Ir₂MgSe₄ [Fd-3m] | r2SCAN meta-GGA | shear modulus: 37 GPa | Young's modulus: 99 GPa
GaCu₂Sr(0001) surface [R-3m] | DFT (PBEsol) | work function: 2.36 eV
Al₅Mg₆CsTe₁₄ [P1] | HSE06 hybrid DFT | calculated least direct gap: 3.03 eV
AlCo₃Cu₄O₈ [P6₃/mmc] | Meep, on r2SCAN+U with the gap of HSE06 | wire-grid extinction ratio at 248 nm: 52.9 dB | wire-grid transmittance at 248 nm: 40 %
Cd₈Mg₂Sb₃As₁₇(115) surface [C2] | r2SCAN+rVV10 (remark: may be polar) | surface energy: 0.66 J/m²
MoPb₃O₆ [P-1] | r2SCAN meta-GGA | calculated band gap: 2.72 eV
LuOSe [C2/m] | HSE06 hybrid DFT | calculated band gap: 2.18 eV
Mn₃NF₃ [Pm-3m] | r2SCAN+U | bulk modulus: 118 GPa
Al₂MgSiN₄ [Pmn2₁], temperature: 300 | Boltzmann equation in r2SCAN | mean lattice thermal conductivity at 300 K by the Boltzmann equation in r2SCAN: 103.77 W/(m K) | lattice thermal conductivity in r2SCAN at 300 K in the worst direction: 101 W/(m K) | ratio of the best direction's lattice thermal conductivity to the worst's at 300 K by the Boltzmann equation in r2SCAN: 1.07 | mean width of the phonons, as a share of their frequency, at 300 K by the Boltzmann equation in r2SCAN: 0.30 % | share of the lattice thermal conductivity that is tunnelling between modes at 300 K by the Boltzmann equation in r2SCAN: 0.00 %
Al₅Ga₂₇Cd₇AgN₃₂ [P3m1], wavelength: 555, thickness: 200 | r2SCAN, for the best-conducting or the mean polarisation (remark: above a zero of ε1 at 0.60 eV that is too damped to count) | energy of the lowest plasmon for the best-conducting or the mean polarisation: 18.46 eV
ScNaSe₂ [R-3m], temperature: 300, grain: 20 | Boltzmann equation in PET-MAD, on a structure that the potential relaxed and DFT didn't | share of the lattice thermal conductivity that is tunnelling between modes at 300 K by the Boltzmann equation in a learned potential: 3.00 % | share of the heat-carrying phonons' scattering that is by four-phonon collisions at 300 K by the Boltzmann equation in a learned potential: 13.0 % | free path beyond which half of the heat is carried at 300 K by the Boltzmann equation in a learned potential: 14.4 nm | lattice thermal conductivity along a at 300 K by the Boltzmann equation in a learned potential: 6.49 W/(m K) | lattice thermal conductivity along b at 300 K by the Boltzmann equation in a learned potential: 6.49 W/(m K) | lattice thermal conductivity along c at 300 K by the Boltzmann equation in a learned potential: 2.35 W/(m K)
Ge₇Se₈ [Amm2] | r2SCAN+rVV10 | net moment: 0.00 μB per atom
LaAl3Si4 [P-4m2] | r2SCAN meta-GGA | net moment: 0.00 μB per atom
HgMg₄SiB₄ [P-6m2] | r2SCAN meta-GGA | width of the hyperbolic range of photon energy: 0.12 eV | chroma C*: 6 | lightness L*: 84 | redness a*: 4 | yellowness b*: 5 | least plasma energy over polarisations: 2.95 eV
WAs₂Te₂ [P3m1] | r2SCAN+rVV10 | density: 7.20 g/cm³ | cohesive energy: 3.94 eV/atom
Mg2TeSe [P3m1], start: r²SCAN | GW (G0W0 from r2SCAN) | calculated band gap: 3.55 eV